compound	symmetry	case	functional	remark	electron band mass [m0]
Zr2N2S	P63/mmc	-	r2SCAN	-	0.43
demicheleite-(Cl) (bismuth sulfide chloride)	-	-1% biaxial strain in the (001) plane	r2SCAN+D3(BJ)	-	0.61
SnGeO2	Cmc21	-	SCAN	-	0.44
In3Al2BN6	Cm, #8	-	PBEsol	-	0.17
MgCo2O3	P3m1, #156	-	LDA+U	not the ground state	0.24
MgSc2O4	Fd-3m, #227	-	PBEsol	-	0.86
ZnSc2O4	Fd-3m	-	PBE	-	0.47
WMo3S4Se4	Pm	-	rev-vdW-DF2	-	0.65
Ga5P4As	Imm2	-	PBE	-	0.08
Ga3B2N5	I-4m2	-	LDA	-	0.39
Al8As7Sb	Pm, #6	-	r2SCAN	doubtful	0.31
HgPNI2	Amm2, #38	at 4 GPa	LDA	doubtful: the k-points may have missed a band edge, or a crossing of bands	0.67
Y2ScInN4	Pmmm	+4.5% shear strain between [100] and [010]	PBE	-	0.19
Sc5AlIn2N8	P2, #3	-	mBJ	doubtful	0.58
Cs3TaO8	I-42m, #121	+1.5% biaxial strain in the (110) plane	LDA	-	1.13
dipotassium triselenide (K2Se3)	Cmc2_1, #36	-3% biaxial strain in the (010) plane	PBE+D3(BJ)	doubtful	0.59